Calculated properties

crystal & symmetry & functional & reflectivity at 450 nm [%] & reflectivity at 550 nm [%] & reflectivity at 633 nm [%] & reflectivity at 650 nm [%] \\
\hline
La4P2Te & R-3m & r²SCAN+rVV10 & 28 & 24 & 24 & 25 \\
EuAg4In8 & I4/mmm & r²SCAN & 75 & 75 & 76 & 77 \\